First-principles data

When (SnO2)0.54(ZnO)0.46 glass is calculated with r²SCAN with HSE06's shift (remark: a learned potential made the glass), the refractive index at 633 nm is 2.079.